DFT (LDA) gives monoclinic SnGe2Si3N8 [C2] (ε_biax = -2.4% in the (001) plane, all other strains zero) a calculated VBM–CBM gap of 2.60 eV. DFT-PBE predicts that alpha-Ca has a D(E) averaged from about 0.2 eV below to about 0.2 eV above EF of 1.309 states/eV per atom, an average band velocity magnitude at EF of 3.841 10⁵ m/s, a Drude plasma energy ħω_p averaged over directions of 4.250 eV and a (ρλ)_avg over directions of 12.00 10⁻¹⁶ Ω m².